DFT results

With HSE06, we obtain for TlCu3Se2 (C2/m) a calculated band gap of 0.76 eV. Calculations on Ba1 Na1 P1 (P-62m) with LAK yield a net magnetic moment of 0.00 μB per atom. Calculations on YAlWO6 (P312) with r2SCAN yield a Debye mean of the sound speeds of 3.96 km/s, a highest sound speed in any direction of 7.50 km/s, a lowest sound speed in any direction of 2.99 km/s, an acoustic impedance of a polycrystal of 41.5 MRayl and a least lattice thermal conductivity at 300 K by Cahill's model of 1.22 W/(m K). With r2SCAN+rVV10, we obtain for Ag2 Cs1 S4 Ta1 (I-42m) a density of 5.26 g/cm³, an energy above competing phases of 67 meV/atom and a cohesive energy of 4.31 eV/atom.